Calculated properties

- amorphous phase of In-Ga-Zn-O with 4:1:1 cation stoichiometry, O atom (bonded to 2 In and 2 Zn at 1.92 to 2.40 Å), pristine, quenched model 2: LAK on r2SCAN geometries (remark: such values missed their lab check; a learned potential made the glass) ¹⁷O QCC (C_Q) 2.96 MHz